Computed values

r²SCAN shifted to the HSE06 gap predicts that Sr₂Sb₂O₅ in Pnma has a RI (long-wavelength limit) of 2.00, an optical dielectric constant of 4.00, a RI at 589 nm of 2.09, a long-wavelength birefringence of 0.114, a refractive-index anisotropy at 589 nm of 0.188 and a ν_d of 14.

r²SCAN shifted to the HSE06 gap gives NaSm(SeO3)(SeO4) in P21/c a RI (long-wavelength limit) of 1.80, an optical dielectric constant of 3.24, a RI at 589 nm of 1.83, a long-wavelength birefringence of 0.109, a refractive-index anisotropy at 589 nm of 0.116 and a ν_d of 45.